Simulation summary

r2SCAN predicts that MoSi2 on a Si(111) substrate, with segregated Bi has an interface energy E_int of 1.85 J m⁻².